| crystal | space group | system | functional | remark | result |
|---|---|---|---|---|---|
| non-crystalline In-Ga oxide of metal composition In:Ga = 2:1 | - | O atom (bonded to 4 In at 2.15 to 2.34 Å), quenched sample no. 7, free of defects | LAK on r2SCAN geometries | such values missed their lab check; a learned potential made the glass | oxygen-17 quadrupolar coupling C_Q 1.48 MHz |
| uncoated rutile-phase SnO2(110) | - | ordered monolayer of the phosphonic acid C12H27O3P (R-PO(OH)2 → RPO3H* + H*, R = dodecyl, H* on a surface anion), coverage 3.11 molecules nm⁻², 2 per surface cell | optB88-vdW on rev-vdW-DF2 geometries | this kind of calculation missed its lab check; sensitive to the slab's thickness; such changes were mostly too negative; a proton has passed between the heads, so the equation gives their average form | WF shift vs. uncoated substrate (flat-band vacuum-level step) -1.34 eV |
| S_O defect near the amorphous HfO2/1L WS2 interface | - | at a depth of 1.3 Å in amorphous HfO2 from interface 1, 3-fold coordinated by Hf | TASK | one site in one model; a metastable level in HSE06; includes a wider rearrangement of the stack; the same calculation in HSE06 missed its lab check | defect level (+2/+1) above the valence band edge of monolayer WS2 0.61 eV |
| CH2CH* → CH2C* + H* on D0₂₃-ZrAl3(110), Al-terminated | - | - | harmonic transition-state theory on optB88-vdW//rev-vdW-DF2 | the same calculation in rev-vdW-DF2 missed its lab check on barriers | log10 k_fwd (s⁻¹) at 200 °C 5.4; log10 k_fwd (s⁻¹) at 300 °C 6.7; log10 k_fwd (s⁻¹) at 400 °C 7.6; log10(k_rev/s⁻¹) at 300 °C, per site at unit coverages 6.4 |
| Rh | Fm-3m, no. 225 | (111) cleavage with Sb replacing Rh atoms at the fracture plane, Γ_Sb = 4.0 nm⁻² (1 per 4 primitive 2D cells), cell charge q = 0, cleaved between atomic planes spaced by 2.19 Å | r2SCAN+rVV10 on r2SCAN geometries | not checked against measurements | W_sep(with Sb) − W_sep(pure) per Sb atom for rigid cleavage -1.44 eV; ideal cleavage strength (rigid separation, estimated at the opening where the r2SCAN stress peaks) 30.5 GPa; relative change in peak traction compared with the pure crystal, estimated at the r2SCAN peak opening -17.7 % |
| bcc W Σ5 (310)[001] symmetrical tilt grain boundary containing Ru | - | substitutional at W site, 1.26 solute atoms/nm² | PBEsol + Landauer transport | the same calculation in r2SCAN missed its lab check on pure metals' clean boundaries; may not be converged | RA_doped − RA_clean 0 fΩ m²; RA product 1.03 fΩ m²; mean probability of electron backscattering at the interface 49.5 %; specific Landauer conductance (per unit area) 0.4808 ×10¹⁵ S/m² |
| a-HfO2 surface, F surface density 6.7 nm⁻² | - | ligand transfer F* + GaCl3 → Cl* + GaFCl2, which hands Cl to a top Hf atom (originally bonded to 5 F and 1 O), 1.19 nm^2 surface supercell | RPBE//r2SCAN+rVV10 | r2SCAN+rVV10 missed its lab check on barriers; a higher saddle may lie on the way; a lower path may exist; a more strongly bound state lies off this path; one patch of a glass that a learned potential made; the barrier may be largely the molecule's release from another site; the surface is metastable, as it has a lower form | largest cumulative energy rise from any state to a later one on the reaction and desorption pathway 0.89 eV |
| ZB AsGa | - | N–H complex (N_As–H_i), charge 0, spin 1/2, about C3v symmetry, nucleus: As with 4 Ga at 2.45 to 2.48 Å, 8.4 Å from the atom with the most spin, mean of 6 alike | r2SCAN on HSE06 geometries | the isotropic part lacks core polarization; in a test radical the isotropic part was over 25% off the all-electron value | isotropic part of the ⁷⁵As hyperfine interaction 4.29 MHz; b(⁷⁵As) (anisotropic hf term, A∥ = a + 2b) 0.35 MHz |
| single CuInP2S6-type layer of CuInP2Se6 | - | at +2% biaxial strain, uniform polarization reversal at fixed lattice, starting with the dipole pointing up, s is the path length over all atoms | r2SCAN+rVV10 | not checked against measurements | signed offset of the mobile cation above the layer's midplane at s = 0.24 Å 1.09 Å; signed offset of the mobile cation above the layer's midplane at s = 0.49 Å 0.86 Å; signed offset of the mobile cation above the layer's midplane at s = 0.75 Å 0.64 Å; signed offset of the mobile cation above the layer's midplane at s = 1.07 Å 0.37 Å; signed offset of the mobile cation above the layer's midplane at s = 1.34 Å 0.17 Å; signed offset of the mobile cation above the layer's midplane at s = 1.59 Å 0.00 Å |
| rutile (O2Ti) | - | Os substitutional on Ti (Os_Ti), charge +2, spin 1, about C2h symmetry, nucleus: Ti with 6 O at 1.92 to 2.01 Å, 3.6 Å from the atom with the most spin, mean of 2 alike | PBEsol on HSE06 geometries | hardly checked against measurements for such a metal | isotropic hyperfine parameter a for ⁴⁷Ti -1.30 MHz; ⁴⁷Ti anisotropic hyperfine coupling b (A∥ = a + 2b) -0.26 MHz |
| wurtzite AlN | P63mc, no. 186 | Si–Zn complex (Si_Al–Zn_Al), spin-1/2 center with charge +1 and roughly C1 symmetry | DD-PBE0 on HSE06 geometries | - | spin population summed over all Al atoms 0.00 electrons; spin population summed over all N atoms 0.95 electrons; spin population summed over all Si atoms 0.00 electrons; spin population summed over all Zn atoms 0.05 electrons |
| bare CoSi2(111), ending in a Si-Co-Si trilayer | - | Cl atom (in Cl3Nb; bonded to Nb, and to Si of the surface; one of 2 alike) of reacted NbCl5 (split into Cl3Nb (on Co and Si) and 2 × Cl (on Si)), coverage 0.91 per nm² | r2SCAN+rVV10 | other products may be lower | bond length d(Cl-Nb) 2.67 Å; adsorbate–substrate bond distance d(Cl–Si) 2.19 Å; height h above the top non-H atom of the adsorbate-free slab 2.2 Å |
| single Ar atom inserted into amorphous TiSi | - | one simulation cell, preferred (lowest-energy) site, with Ti at 2.63, 3.04, 3.14, 3.18, 3.26 Å, ZPE neglected | RPBE on rescaled r2SCAN geometries | not checked against measurements; a most stable site has a host atom moved to another place, and a lower one may have been missed; a learned potential made the glass | E_sol per atom at the most stable site, Ar gas reference 4.69 eV |
| amorphous Ga-Zn oxide (Ga:Zn = 1:1) | - | Zn atom (bonded to 4 O; 3.55 Å from the defect) at interstitial H (charge +1; as a hydroxyl; nearest metals Zn at 2.3 Å, Zn at 2.3 Å, Ga at 2.4 Å, Zn at 2.5 Å and Ga at 3.0 Å) | r²SCAN | not checked against measurements; a learned potential made the glass; without the cell's charged background, about 0.2 eV higher per unit of positive charge; with the core hole its sign may differ | initial-state Zn 1s core-level binding energy shift relative to the Zn average in the defect-free film 0.18 eV; initial-state Zn 1s core-level binding energy shift relative to the same atom in the defect-free structure 0.06 eV |
| (101) surface of α-cristobalite SiO2 with a single-silanol density of 4.9 nm⁻² | - | C atom (in C2H3Cl2HfO2; bonded to 2 O and C) of the adsorbed product of the step O-HfCl3* + AcOH → O-HfCl2(OAc)* + HCl (earlier: HfCl4 binds at O-H and loses Cl as HCl), θ = 0.61 nm⁻² | r2SCAN on r2SCAN+rVV10 geometries | the product may have lower forms; less sure, as electrons probably drifted into a level that the hole pulls down | atoms-in-molecules (AIM) charge on C with the core vacancy present and its charge counted 0.43 e; Bader electron gain ΔN of the adsorbate in response to core ionization (overestimates the transferred charge) 0.14 |
| uncovered (111) face of copper | - | surface Cu atom (bonded to 9 Cu, and to I of the adsorbate; level with the adsorbate-free surface's top heavy atom; one of 3 alike) beside intact adsorbed CF3I, θ = 1.14 nm⁻² | PBEsol ΔSCF on r2SCAN+rVV10 geometries | its lab check passed, but had no case like this | binding energy of the Cu 2p3/2 photoemission line (zero at the Fermi level, calibrated using one measured line) 932.74 eV; Cu 2p3/2 CLS relative to the substrate component -0.08 eV |
| unterminated amorphous Al2O3 | - | one impact of a neutral 35 eV Ar atom, normally incident, offset 0.1 Å from the centre of the widest interatomic gap at the top, straight-line path 0.60 Å from the O 1.6 Å below the top and 1.78 Å from the Al 1.7 Å below the top, T_s = 0 K, depth positive into the host from its highest atom, negative above | r2SCAN molecular dynamics | one trajectory, not a mean; a learned potential made the glass | instantaneous projectile kinetic energy (t = 1 fs) 35.03 eV; instantaneous projectile kinetic energy (t = 6 fs) 34.86 eV; instantaneous projectile kinetic energy (t = 11 fs) 33.13 eV; instantaneous projectile kinetic energy (t = 16.1 fs) 24.77 eV; instantaneous projectile kinetic energy (t = 18.3 fs) 19.57 eV; instantaneous projectile kinetic energy (t = 23 fs) 11.84 eV |
| non-crystalline Ga-Zn oxide of metal composition Ga:Zn = 1:5 | - | O atom (neighbours Zn at 1.94 Å (which has 4 O), Zn at 1.96 Å (4 O), Zn at 1.97 Å (4 O), Zn at 1.99 Å (4 O)), melt-quench model no. 7, without defects, 1 eV smearing, energy calibration from the experimental ZnO peak position | r2SCAN with half a core hole | such values missed their lab check; a learned potential made the glass | leading-edge position of the O K-edge XAS at σ_abs = 0.25 Mb 532.34 eV; centroid energy of the O K-edge absorption spectrum between 528 and 548 eV 538.90 eV; O K-edge XAS peak position (1st of 3 peaks) 535.8 eV; O K-edge XAS peak position (peak 2 of 3) 538.3 eV; hν at O K-edge XAS peak 3 of 3 543.2 eV |
| C | Fd-3m | Hf on C's site, in its lowest form at each charge | DD-r2SCAN | - | trace of the relaxation volume tensor for q = +1, E_F at the VBM 15.7 Å³; relaxation volume for q = +1, E_F at the CBM 16.5 Å³; lower bound over defect orientations of the formation energy change per unit tensile biaxial strain in the (001) plane, charge +1, Fermi level at VBM -856 meV/%; maximum dE_f/dε over defect orientations for biaxial tensile strain in the (001) plane, q = +1, E_F at the VBM -800 meV/%; minimum ∂E_form/∂ε over orientations, uniaxial tension along [110] with lateral relaxation, charge state +1, Fermi level at E_v -586 meV/%; upper limit over orientations of the formation energy vs. tensile strain slope, uniaxial stress along [110], charge +1, Fermi energy at the valence band edge -261 meV/% |
| monoclinic O2Zr | P21/c, no. 14 | F–Ge complex (F_O–Ge_Zr), charge 0, spin 1/2, on the O site with 3 Zr at a mean 2.09 Å, about C1 symmetry, nucleus: O with 3 Zr at 2.11 to 2.19 Å, 2.43 Å from the atom with the most spin | PBEsol on HSE06 geometries | this charge is never the stable one | isotropic hyperfine parameter a for ¹⁷O -25.8 MHz; axial component of the ¹⁷O hyperfine tensor, (A∥ − A_iso)/2 -7.16 MHz; ¹⁷O nuclear quadrupole coupling e²Qq/h -0.64 MHz; net spin within the atom's Voronoi cell 0.057 electrons |
| a-InGaZnO4 at a low density of 5.53 g/cm³ | - | In atom (bonded to 5 O; 3.28 Å from the defect) at an O vacancy holding two H (charge 0; as two H on metals; the missing O was bonded to 3 In and 1 Ga; nearest metals Ga at 1.9 Å, In at 2.3 Å, In at 2.4 Å, In at 2.8 Å and Zn at 3.3 Å) | r²SCAN | not checked against measurements; a learned potential made the glass; includes a lasting rearrangement of the glass; with the core hole its sign may differ | initial-state In 1s core-level binding energy shift relative to the In average in the defect-free film 0.32 eV; initial-state In 1s core-level binding energy shift relative to the same atom in the defect-free structure 0.05 eV |
| otherwise clean InN(10-10) surface | - | reaction SiH3* + H* → SiH2* + H2(g) (elimination from an adsorbed fragment; the group's H leaves with the other site's H) at two bonded surface atoms (In-H and N-SiH3), periodic surface cell, 1.61 nm² | RPBE//r2SCAN+rVV10 | not checked against measurements; no saddle was found | ΔE‡ 1.73 eV |
| adsorbed AlH2I → adsorbed AlH2 + adsorbed I on θ-CuAl2(101) with Al/Cu termination | - | - | r2SCAN+rVV10//rev-vdW-DF2 | this method puts whole depositions too far uphill | reaction energy with each species adsorbed separately -0.21 eV |
| outward diffusion of B at the stepped Ru(10-15) surface | - | 1.0 B atoms/nm², from its most stable site 2.15 to 4.3 Å deep to that up to 2.15 Å deep | rev-vdW-DF2 | not checked against measurements; not the effective barrier, as the route passes a lower minimum that would trap the atom | transition-state energy relative to the initial state, excluding zero-point energy 1.57 eV |
| H interstitial near the amorphous Al2O3/bixbyite In2O3(001) interface | - | 0.9 Å into the bixbyite In2O3 from interface 1, bonded to 1 O at charge +1, bonded to 1 Al + 1 In at charge -1 | HSE | one site in one model; its depth differs with its charge | total spin magnetization in charge state +1 0.00 Bohr magnetons; shortest bond length of the H atom, to O, charge state +1 0.977 Å; IAO charge of the H atom, charge state +1 0.41 e |
| gas-phase reaction of (η5-C5H5)Ni(NO) with CH3OH to form Ni(CH3O)(NO) and C5H6 | - | - | ωB97M-V//ωB97X-D3(BJ) | this method missed its lab check on activation energies; the saddle lies below the separated products; spin-contaminated | 298 K activation enthalpy for the singlet channel measured from the separated-reactant asymptote 106.3 kJ/mol |
| the reaction Ir(CH2CHCH2)(CO)3* → Ir(CH2CHCH2)(CO)2* + CO* on Ir(100) | - | - | r2SCAN+rVV10//rev-vdW-DF2 | the same calculation in rev-vdW-DF2 missed its lab check; it probably has a faster way to split | activation energy from the adsorbed reactant 0.06 eV; transition-state energy referenced to the vapour-phase reactant -5.72 eV |
| the aqueous oxidation of the Si-Ge bond of SiF3-Ge(SiH3)3 (a cluster model of SiGe) by H2O2 | - | 3 further explicit waters, etchant at 1 mol/L, multistep oxidation | PBE0-D3(BJ)/SMD//B3LYP-D4 | this method missed its lab check; ωB97M-V's barriers for Ge and SiGe are far above those from measured etch rates | effective activation Gibbs energy at 25 °C (maximum rise above the lowest preceding minimum, reactants included) 44.0 kJ/mol; log10 of the per-bond transition state theory rate in s⁻¹ at 25 °C in 1 M etchant 5.1 |
| niobium cluster containing 6 atoms, supported on platinum(111) | - | lowest-energy isomer identified, without surface reaction | r2SCAN+rVV10 | this method missed its lab check; the program warned about an electronic state | energy released per atom when isolated adatoms aggregate into the cluster (positive if exothermic) -0.48 eV; adatom detachment energy (one atom, final state an isolated adatom) -0.59 eV; formation energy per atom relative to the bulk metal 0.24 eV; cluster binding energy per atom with respect to atoms in vacuum (> 0 if bound) 6.52 eV; splitting energy into 4-atom + 2-atom adsorbed clusters -0.06 eV; splitting energy into 3-atom + 3-atom adsorbed clusters 0.01 eV |
| amorphous phase of In-Ga-Zn-O with 5:1:3 cation stoichiometry | - | O atom (bonded to 3 In and 1 Ga at 1.88 to 2.42 Å), quenched sample no. 5, free of defects | r2SCAN with semicore states | such values missed their lab check; a learned potential made the glass | oxygen-17 quadrupolar coupling C_Q 2.85 MHz |
| AlAs (F-43m) with Si on 3.12% of the As sites (6.8×10²⁰ cm⁻³) | - | periodic array of neutral dopants, at the undoped r2SCAN lattice, no spin-orbit coupling | HSE06 on r2SCAN geometries | not checked against measurements | depth of E_F below the valence-band edge for rigid undoped-host bands with the same hole count 0.150 eV; density of states at the Fermi energy for a rigid-band model of the pristine host with equal hole density 6.7e+21 per eV per cm³ |
| non-crystalline Ga-Zn oxide of metal composition Ga:Zn = 5:1 | - | Zn atom (bonded to 4 O; 2.76 Å from the defect) at two interstitial H from a split H2 (charge 0; as one H on metal and a hydroxyl; the metals nearest to either H are Ga at 1.6 Å, Ga at 2.4 Å, Ga at 2.5 Å, Zn at 2.8 Å and Ga at 3.0 Å) | r²SCAN | such values missed their lab check; a learned potential made the glass; the sign means little, as η is near 1 | ⁶⁷Zn quadrupolar coupling constant C_Q -12.6 MHz; asymmetry η_Q of the quadrupole coupling tensor 0.97 |